DFT results

HSE06 (relaxed in HSE06) run on H interstitial in 1:1:4 (In:Ga:Zn) amorphous In-Ga-Zn oxide (remark: a learned potential made the glass; not checked against measurements) finished: SD over sites of the lowest one-hop proton transfer barrier to another O, charge state +1 = 0.26 eV
rev-vdW-DF2 run on the reaction CoCp(CO)2(g) + 4 SiH3Cl(g) → CoSi2(s) + 2 SiCl2(g) + 5/2 C2H2(g) + 2 CO(g) + 6 H2(g) (remark: this method missed its lab check, putting depositions too far uphill) finished: ΔE_el for the reaction = 7.84 eV, Gibbs free energy of reaction at 200 °C and 1 bar partial pressure of each gas = 2.45 eV, Gibbs free energy of reaction at 300 °C and 1 bar partial pressure of each gas = 1.46 eV, Gibbs free energy of reaction at 400 °C and 1 bar partial pressure of each gas = 0.46 eV
ωB97M-V//ωB97X-D3(BJ) run on gas-phase dissociative electron attachment e⁻ + ZrCpMe2 → ZrMe2⁻ + Cp (remark: not checked against measurements) finished: thermodynamic threshold (T = 0 K) = 3.91 eV
rev-vdW-DF2 run on surface reaction SiH2_ads → SiH_ads + H_ads on tetragonal MoSi2(110) terminated by both Mo and Si atoms (remark: this method missed its lab check; only an estimate, as no saddle converged) finished: activation energy from the adsorbed reactant = 0.10 eV
r2SCAN+rVV10 run on bare Ru(0001), tetrakis(ethylmethylamido)hafnium adsorbed on a full inhibitor layer of 3-hexyne (bound by hexyne → C6H9* + ½ H2; 3.2 per nm²), less one molecule per cell,, 1.57 nm² cell finished: minimum molecule–inhibitor H–H distance = 2.23 angstrom, precursor Hf height above the top non-hydrogen atom of the undisturbed layer = 3.7 angstrom, net QTAIM (Bader) charge of the adsorbed species = 0.00 e
RPBE//rev-vdW-DF2 run on surface reaction BCl_ads + H_ads → HCl_ads + B_ads on Mo(110) (remark: probably too high; only an estimate, as no saddle converged; the top lies below the separated reactants or products) finished: ΔE‡ from the separately adsorbed reactants = 1.72 eV
r2SCAN + Boltzmann transport with a constant mean free path run on HgIn (space group R-3m), r2SCAN structure (remark: this method missed its lab check; the bands' parts of the mean Hall coefficient nearly cancel, so unequal scattering could change even its sign) finished: ordinary Hall coefficient R_0 at 295 K in a weak field parallel to a (negative for electron-like carriers) = -0.384 ×10⁻¹⁰ m³/C, low-field ordinary R_H (295 K, H ∥ c) = -0.403 ×10⁻¹⁰ m³/C, ordinary R_H at 295 K (low-field limit, directional average, negative if electron-like) = -0.391 ×10⁻¹⁰ m³/C
HSE06 run on O vacancy near the (0001)-oriented 4H-SiC/Al2O3 interface, 4.3 Å deep in a-Al2O3 on C-face 4H-SiC (000-1), interface 2, 3 Al neighbours (remark: one site in one model; shallow levels aren't counted; a lower structure may be missing) finished: stable charge state q at E_F = E_V (4H-SiC) = 2 e, stable charge state at the CBM of 4H-SiC = 0.00 e
HSE06-D3(BJ)//r2SCAN+rVV10 run on Si(111) with one H bonded to every outermost Si atom, etch step H2O2(g) → H2O (near the surface, with no covalent bond to it) + O (on its neighbour Si and the site's own Si), with the surface's Si-Si (the named bond) parted (the first reaction of H2O2 near the Si-Si back bond of (*Si)3SiF), simulation cell with a 1.15 nm² cross-section parallel to the surface (remark: not checked against measurements) finished: energy of adsorption before the reaction step (negative if bound) = -0.24 eV, reaction energy referenced to the separated reactants = -4.74 eV
PBE0-D3(BJ)//ωB97X-D3(BJ) run on dissociative electron capture by gaseous TaF3Cl2 to give TaF3Cl⁻ and atomic chlorine (remark: not checked against measurements) finished: thermodynamic threshold (T = 0 K) = 2.39 eV
PBE0-D3(BJ) run on gas-phase reaction cod → cyclo[CH2CHCHCH2CHCHCHCH] + H2, cod: 1,5-cyclooctadiene finished: transition-state imaginary frequency, given as a positive number = 1016 cm^-1, C-H separation at the saddle point for the dissociating bond = 1.654 angstrom, transition-state H–H distance for the bond being formed = 0.896 angstrom
optB88-vdW//rev-vdW-DF2 run on CH3CH2I adsorbed on Ir(111) precovered with 1.9 hfac per nm², 1.61 nm² cell, hfac: hexafluoroacetylacetonate (remark: the same calculation in rev-vdW-DF2 missed its lab check on clean surfaces; the clean surface's cell may differ in width) finished: weakening of adsorption relative to the clean surface (positive if weaker) = -0.23 eV